First-principles data

[the mean of r2SCAN and BEEF-vdW] O-covered V–Tc–V(110) surface: O chemisorption energy at 1/4 ML = -5.28 eV, ΔE_ads(O, 1/4 → 1/2 ML) = -4.52 eV, adsorption energy of oxygen on increasing the coverage from 1/2 to 1 ML = -3.61 eV, work-function change Δφ at 1/4 monolayer = -0.04 eV, ω_⊥ of adsorbed O at θ = 1/4 ML = 497 cm^-1, E(swapped) − E(unswapped) for the top two layers under oxygen = 0.87 eV per atom